| formula | symmetry | case | functional | volume [Å^3/atom] |
|---|---|---|---|---|
| Cd₂SeTe | P4̄m2 | +3% [100] uniaxial strain | CHGNet 0.3.0+D3(BJ) (machine-learned potential) | 31.6 |
| CsSrH₃ | Pm3̄m | - | LAK | 23.1 |
| MgPb₃Sn₂S₆ | P3m1 | - | PBEsol | 23.7 |
| Zr3GeO | Cmcm | - | SevenNet-l3i5 (machine-learned potential) | 17.1 |
| Co₃Ni | P6̄m2 | 16 GPa | SevenNet-0 (machine-learned potential) | 10.0 |
| Mg₂Ge₂P₃As | Pm | -3% [001] uniaxial strain | SevenNet-0 (machine-learned potential) | 23.3 |
| CdAsP | C2 | - | PBEsol | 23.0 |
| Ni2AuSn4 | R-3m | at 16 GPa | PBEsol | 17.3 |
| MnPd₄CuGa₂ | P4/mmm | 6 GPa | PET-OMat-S (machine-learned potential) | 13.9 |
| Be₂BO₃H | R3̄c | (0001) in-plane biaxial strain of -1.5% | r²SCAN+rVV10 | 9.3 |
| Fe₅Ru₄Si₃ | Imm2 | - | PBEsol | 11.9 |
| Ag₄Au₅Pd | P2/m | - | HSE06 | 17.3 |
| B₅AlN₄As₂ | R3 | - | r2SCAN | 9.6 |
| Nb3Co2Rh | Cm | at 12 GPa | PET-OMat-S (machine-learned potential) | 14.1 |
| La₂NiSn | Pnma | - | PBEsol | 26.8 |
| YCu₂AlGa | I4mm | 10 GPa | PBEsol | 15.5 |